Simulation summary

chalcopyrite CuAlS2 (I-42d) by GGA-PBEsol -> photon energy at which the absorption coefficient reaches 10 μm⁻¹ 2.971 eV, reflectance R at λ = 589 nm 25.00 %, refractive index at 589 nm 2.997, extinction coefficient at 589 nm 0.089, refractive index at 193 nm 3.082, extinction coefficient at 193 nm 1.723 [experimental value: refractive index = 2.4 (chalcopyrite)]
PbSrH₂O₂ClBr (P3m1, No. 156), superlattice period 1 + 1 by TASK -> photon energy at which the absorption coefficient reaches 10 μm⁻¹ 5.691 eV, reflectance R at λ = 589 nm 7.616 %, refractive index at 589 nm 1.762, extinction coefficient at 589 nm 0.000, refractive index at 193 nm 2.452, extinction coefficient at 193 nm 0.393
lanthanum sulfide (P2₁/m, No. 11) by TPSSh -> photon energy at which the absorption coefficient reaches 10 μm⁻¹ 3.120 eV, reflectance R at λ = 589 nm 24.32 %, refractive index at 589 nm 2.945, extinction coefficient at 589 nm 0.049, refractive index at 193 nm 2.426, extinction coefficient at 193 nm 1.984 [experimental value: La2S3 (phase not stated): refractive index = 2.85 (at 589 nm, only one index listed)]
cubic perovskite strontium metasilicate by r²SCAN -> photon energy at which the absorption coefficient reaches 10 μm⁻¹ 7.508 eV, reflectance R at λ = 589 nm 9.999 %, refractive index at 589 nm 1.925, extinction coefficient at 589 nm 0.000, refractive index at 193 nm 2.151, extinction coefficient at 193 nm 0.102 [experimental value: SrSiO3 (monoclinic): refractive index = 1.599 (at 589 nm, smaller of two listed indices)]
indium monosulfide (Pnnm, No. 58) by HSE -> photon energy at which the absorption coefficient reaches 10 μm⁻¹ 2.771 eV, reflectance R at λ = 589 nm 25.55 %, refractive index at 589 nm 3.044, extinction coefficient at 589 nm 0.000, refractive index at 193 nm 1.946, extinction coefficient at 193 nm 2.050
Hg₂CuBSe₂S₂ (P4̄, No. 81), superlattice period 2 + 2 by GGA-PBEsol -> photon energy at which the absorption coefficient reaches 10 μm⁻¹ 1.358 eV, reflectance R at λ = 589 nm 39.02 %, refractive index at 589 nm 3.600, extinction coefficient at 589 nm 1.566, refractive index at 193 nm 1.840, extinction coefficient at 193 nm 1.835
GaAlSc₂N₄ (Pm, No. 6), superlattice period 3 + 3 by r²SCAN -> photon energy at which the absorption coefficient reaches 10 μm⁻¹ 4.182 eV, reflectance R at λ = 589 nm 18.39 %, refractive index at 589 nm 2.502, extinction coefficient at 589 nm 0.000, refractive index at 193 nm 2.343, extinction coefficient at 193 nm 1.910
KLuF₄ (P4/mmm, No. 123) by r²SCAN -> photon energy at which the absorption coefficient reaches 10 μm⁻¹ 8.370 eV, reflectance R at λ = 589 nm 4.138 %, refractive index at 589 nm 1.511, extinction coefficient at 589 nm 0.000, refractive index at 193 nm 1.641, extinction coefficient at 193 nm 0.000
Zr2HfGeO8 (P-1), 2 + 2 superlattice by HSE -> photon energy at which the absorption coefficient reaches 10 μm⁻¹ 6.078 eV, reflectance R at λ = 589 nm 12.36 %, refractive index at 589 nm 2.085, extinction coefficient at 589 nm 0.000, refractive index at 193 nm 2.710, extinction coefficient at 193 nm 0.332
GeSeS (Pmmn), 4 + 4 superlattice by evGW0@r2SCAN -> photon energy at which the absorption coefficient reaches 10 μm⁻¹ 4.003 eV, reflectance R at λ = 589 nm 20.24 %, refractive index at 589 nm 2.632, extinction coefficient at 589 nm 0.085, refractive index at 193 nm 2.941, extinction coefficient at 193 nm 2.056
CdScCsS₃ (Cmcm, No. 63) by HSE -> photon energy at which the absorption coefficient reaches 10 μm⁻¹ 3.681 eV, reflectance R at λ = 589 nm 16.29 %, refractive index at 589 nm 2.354, extinction coefficient at 589 nm 0.000, refractive index at 193 nm 2.218, extinction coefficient at 193 nm 1.433
columbite-type tin dioxide by r²SCAN -> photon energy at which the absorption coefficient reaches 10 μm⁻¹ 4.103 eV, extinction coefficient at 589 nm 0.013, refractive index at 193 nm 2.271 [experimental value: SnO2 (P42/mnm): refractive index = 2 (at 589 nm)]
Al2SeSBr2 (Pm) by CAM-B3LYP -> photon energy at which the absorption coefficient reaches 10 μm⁻¹ 8.123 eV, reflectance R at λ = 589 nm 8.769 %, refractive index at 589 nm 1.841, extinction coefficient at 589 nm 0.000, refractive index at 193 nm 2.128, extinction coefficient at 193 nm 0.000
tetragonal lead titanate (P4mm, No. 99) by HSE -> photon energy at which the absorption coefficient reaches 10 μm⁻¹ 4.699 eV, reflectance R at λ = 589 nm 15.48 %, refractive index at 589 nm 2.297, extinction coefficient at 589 nm 0.000, refractive index at 193 nm 2.793, extinction coefficient at 193 nm 1.131 [experimental value: refractive index = 2.75 (tetragonal, at 589 nm)]
HfTiZr2S2Se6 (Pm), 1 + 1 superlattice by HSE06+D3(BJ) -> photon energy at which the absorption coefficient reaches 10 μm⁻¹ 1.833 eV, reflectance R at λ = 589 nm 40.24 %, refractive index at 589 nm 4.251, extinction coefficient at 589 nm 0.939, refractive index at 193 nm 2.148, extinction coefficient at 193 nm 1.859
ZrCeS₄ (P4/nmm, No. 129), superlattice period 2 + 2 by r²SCAN -> photon energy at which the absorption coefficient reaches 10 μm⁻¹ 1.334 eV, reflectance R at λ = 589 nm 36.92 %, refractive index at 589 nm 3.066, extinction coefficient at 589 nm 1.706, refractive index at 193 nm 1.957, extinction coefficient at 193 nm 1.687
K6OSeS (P-3m1), 2 + 2 superlattice by r²SCAN -> photon energy at which the absorption coefficient reaches 10 μm⁻¹ 3.347 eV, reflectance R at λ = 589 nm 11.36 %, refractive index at 589 nm 2.017, extinction coefficient at 589 nm 0.001, refractive index at 193 nm 1.552, extinction coefficient at 193 nm 1.575
Zn₄S₂SeTe (I4̄, No. 82) by HSE -> photon energy at which the absorption coefficient reaches 10 μm⁻¹ 3.913 eV, reflectance R at λ = 589 nm 18.77 %, refractive index at 589 nm 2.529, extinction coefficient at 589 nm 0.000, refractive index at 193 nm 2.776, extinction coefficient at 193 nm 1.937
HgZnBa₂O₄ (P2/m, No. 10), superlattice period 1 + 1 by GGA-PBEsol -> photon energy at which the absorption coefficient reaches 10 μm⁻¹ 3.239 eV, reflectance R at λ = 589 nm 12.63 %, refractive index at 589 nm 2.103, extinction coefficient at 589 nm 0.000, refractive index at 193 nm 1.820, extinction coefficient at 193 nm 0.911
Al2SbAs (P-421m), 2 + 2 superlattice by r²SCAN -> photon energy at which the absorption coefficient reaches 10 μm⁻¹ 2.643 eV, reflectance R at λ = 589 nm 31.58 %, refractive index at 589 nm 3.565, extinction coefficient at 589 nm 0.062, refractive index at 193 nm 1.211, extinction coefficient at 193 nm 2.401
wurtzite-derived Mg₂PN₃ by HSE -> photon energy at which the absorption coefficient reaches 10 μm⁻¹ 6.405 eV, reflectance R at λ = 589 nm 10.54 %, refractive index at 589 nm 1.962, extinction coefficient at 589 nm 0.000, refractive index at 193 nm 2.569, extinction coefficient at 193 nm 0.156
Cs₆TeSe₅ (P31m, No. 157) by GGA-PBEsol -> photon energy at which the absorption coefficient reaches 10 μm⁻¹ 2.721 eV, reflectance R at λ = 589 nm 16.75 %, refractive index at 589 nm 2.386, extinction coefficient at 589 nm 0.018, refractive index at 193 nm 1.688, extinction coefficient at 193 nm 1.066
Al2SeSBrCl (Pm), 2 + 2 superlattice by evGW0@r2SCAN -> photon energy at which the absorption coefficient reaches 10 μm⁻¹ 6.523 eV, reflectance R at λ = 589 nm 10.23 %, refractive index at 589 nm 1.941, extinction coefficient at 589 nm 0.000, refractive index at 193 nm 2.609, extinction coefficient at 193 nm 0.115
BiNbO4 (Cmc21) by GGA-PBEsol -> photon energy at which the absorption coefficient reaches 10 μm⁻¹ 3.199 eV, reflectance R at λ = 589 nm 23.19 %, refractive index at 589 nm 2.858, extinction coefficient at 589 nm 0.000, refractive index at 193 nm 1.864, extinction coefficient at 193 nm 1.671
Mg₄CaBaSb₄ (Cmmm, No. 65), superlattice period 1 + 1 by GGA-PBEsol -> photon energy at which the absorption coefficient reaches 10 μm⁻¹ 1.399 eV, reflectance R at λ = 589 nm 49.08 %, refractive index at 589 nm 4.678, extinction coefficient at 589 nm 2.124, refractive index at 193 nm 0.627, extinction coefficient at 193 nm 2.022
KNaNb2O6 (P4mm), 1 + 1 superlattice by HSE (remark: doubtful: two programs disagree under PBEsol) -> photon energy at which the absorption coefficient reaches 10 μm⁻¹ 4.172 eV
SbNbO₄ (Cmc2₁, No. 36) by HSE -> photon energy at which the absorption coefficient reaches 10 μm⁻¹ 4.125 eV, reflectance R at λ = 589 nm 14.65 %, refractive index at 589 nm 2.240, extinction coefficient at 589 nm 0.000, refractive index at 193 nm 2.592, extinction coefficient at 193 nm 1.294 [experimental value: SbNbO4 (stibiocolumbite, Pna21): refractive index = 2.46 (at 589 nm, greatest principal value)]
ordered La₂Se₁.₅S₁.₅ (P1̄, No. 2), superlattice period 2 + 2 by GW (G₀W₀@r2SCAN) -> photon energy at which the absorption coefficient reaches 10 μm⁻¹ 3.116 eV, reflectance R at λ = 589 nm 24.79 %, refractive index at 589 nm 2.983, extinction coefficient at 589 nm 0.038, refractive index at 193 nm 2.444, extinction coefficient at 193 nm 2.091
PbS2 (Pnnm) by r2SCANh -> photon energy at which the absorption coefficient reaches 10 μm⁻¹ 1.905 eV, reflectance R at λ = 589 nm 30.62 %, refractive index at 589 nm 3.230, extinction coefficient at 589 nm 0.855, refractive index at 193 nm 1.853, extinction coefficient at 193 nm 1.751
CuBSeS (I2₁2₁2₁, No. 24), superlattice period 1 + 1 by evGW0@PBEsol -> photon energy at which the absorption coefficient reaches 10 μm⁻¹ 3.343 eV, reflectance R at λ = 589 nm 25.41 %, refractive index at 589 nm 3.033, extinction coefficient at 589 nm 0.000, refractive index at 193 nm 2.384, extinction coefficient at 193 nm 1.134
aluminum telluride (I4₁md, No. 109) by r²SCAN -> photon energy at which the absorption coefficient reaches 10 μm⁻¹ 3.191 eV, reflectance R at λ = 589 nm 22.36 %, refractive index at 589 nm 2.794, extinction coefficient at 589 nm 0.000, refractive index at 193 nm 1.629, extinction coefficient at 193 nm 2.263
yttrium disulfide (Immm, No. 71) by GGA-PBEsol -> photon energy at which the absorption coefficient reaches 10 μm⁻¹ 2.889 eV, reflectance R at λ = 589 nm 25.89 %, refractive index at 589 nm 3.058, extinction coefficient at 589 nm 0.194, refractive index at 193 nm 2.124, extinction coefficient at 193 nm 1.911